NdNiRuGe₂ (No. 129) / r2SCAN (remark: 4f levels left out) / calculated E_gap: 0.00 eV
Si with 28% Ge, doped with 10^19.5 cm⁻³ Ga, grown at 800 °C / r2SCAN / log₁₀ of the free-hole density nh in cm⁻³: 19.50 / EA − EV: 0.0310 eV / dopant supersaturation: -0.346 eV
Ba₃IrC (No. 71) / r2SCAN+rVV10 / formation energy per atom: -0.12 eV atom⁻¹
KHF₂ (No. 205) / r2SCAN+rVV10 / frequency of the lowest Γ-point optical mode: 31 cm-1 / maximum phonon frequency ω_max at Γ (with NAC): 1647 cm-1